Computed values

crystal & case & functional & domain-wall width, defined as 2ξ of the fitted tanh profile [Å] \\
\hline
the 180° domain wall on (10-10) in R3c LiTaO3 & the X wall & DFT-PBEsol & 2.2 \\